{"compound": "In-Ga-Zn oxide (amorphous, 1:3:6 metal atomic ratio)", "system": "O atom (bonded to 1 In, 1 Ga and 1 Zn; 2.88 Å from the defect) at an O vacancy holding two H (charge 0; as two H on metals; the missing O was bonded to 2 Ga and 1 Zn; nearest metals Ga at 1.8 Å, Ga at 1.9 Å, Zn at 2.5 Å, Ga at 2.6 Å and Zn at 3.2 Å)", "method": "DFT (r2SCAN)", "remark": "not checked against measurements; a learned potential made the glass; with the core hole its sign may differ", "initial-state O 1s binding-energy shift (relative to its element's mean in the defect-free film) [eV]": -0.13, "initial-state O 1s binding-energy shift (relative to the same atom without the defect) [eV]": 0.07}
{"compound": "gallium vacancy near the heterointerface of pseudomorphic Al0.25Ga0.75N grown on GaN(0001)", "system": "4.2 Å into the GaN from interface 2, the N face, (000-1), of GaN against Al0.25Ga0.75N, at a site bonded to 4 N, Fermi level at the VBM of GaN, against α-Ga", "method": "HISS", "remark": "one site in one model; the defect moves or rebonds away from this site; a hybrid's energy for a metal is a doubtful reference; not checked against measurements", "formation energy (charge +4) [eV]": 4.50, "formation energy (charge +2) [eV]": 6.40}
{"compound": "the gas-phase dissociative ionization e⁻ + MoO2Cl2(AsH3) → MoO2Cl2⁺ + AsH3 + 2 e⁻", "method": "CCSD(T)//ωB97X-D3(BJ)", "remark": "not checked against measurements; some of this molecule's thresholds have a large triples correction", "thermochemical threshold energy at 0 K [eV]": 11.88}
{"compound": "monoclinic zirconia", "system": "N-on-O substitution, O site with Zr coordination number 3 and average bond distance 2.09 Å, supercell moment 1 μB for charge +2, 0 μB for charge +1, metastable atomic arrangement for charge +1", "method": "HSE06 + one-dimensional multiphonon theory", "remark": "it has rearranged away from the named sites; one charge is never the lowest (negative U); other routes probably dominate; depends on where the coupling is taken; such values missed their lab check badly, and real capture can be far faster", "direct multiphonon capture cross-section at 300 K (electron capture at charge +2) [cm²]": 6.7e-22, "direct multiphonon capture cross-section at 150 K (electron capture at charge +2) [cm²]": 2.2e-22, "direct multiphonon capture cross-section at 450 K (electron capture at charge +2) [cm²]": 3.8e-21, "direct multiphonon capture coefficient at 300 K (electron capture at charge +2) [cm³/s]": 4.5e-15, "activation energy of the capture cross-section near 300 K (electron capture at charge +2) [eV]": 0.08}
{"compound": "wurtzite gallium nitride", "system": "W interstitial, total magnetic moment 1 μB for q = +3 and 2 μB for q = +2, metastable configuration at q = +2", "method": "HSE06 + one-dimensional multiphonon theory", "remark": "from an extrapolated curve; depends on where the coupling is taken; such values missed their lab check badly, and real capture can be far faster", "direct multiphonon capture cross-section at 300 K (electron capture at charge +3) [cm²]": 5.5e-14, "direct multiphonon capture cross-section at 150 K (electron capture at charge +3) [cm²]": 5.2e-14, "direct multiphonon capture coefficient at 300 K (electron capture at charge +3) [cm³/s]": 1.4e-06, "activation energy of the capture cross-section near 300 K (electron capture at charge +3) [eV]": 0.01}
{"compound": "K on Nb's site in amorphous Ni60Nb40", "system": "mean over sites", "method": "DFT (r2SCAN)", "remark": "not checked against measurements; a learned potential made the glass; only 2 sites gave a value", "substitution energy (against bulk K and bulk Nb) [eV]": 4.49}
{"compound": "fluorine-terminated bixbyite-type Y2O3(111) with a F surface density of 3.1 nm⁻²", "system": "reaction YI* + F* + SiI4(g) → YI2* + SiFI3(g) at a top Y atom (originally bonded to 3 O and 3 F), 1.94 nm² surface cell", "method": "HSE06-D3(BJ)//r2SCAN+rVV10", "remark": "not checked against measurements; a state may be metastable", "reaction energy of the ligand's uptake [eV]": -0.44}
{"compound": "4H-silicon carbide", "system": "complex of a Mg-on-Si substitution and a S-on-C substitution, 4H polytype, charge +1, spin 1/2, on the quasi-cubic site of C and the quasi-cubic site of Si, about C1 symmetry, nucleus: Si with 4 C at 1.85 to 1.90 Å, 1.85 Å from the atom with the most spin", "method": "DD-PBE0 on HSE06 geometries", "remark": "the isotropic part lacks core polarization", "isotropic ²⁹Si hyperfine coupling a [MHz]": 21.6, "axial ²⁹Si hyperfine coupling b (A∥ = a + 2b) [MHz]": -0.26}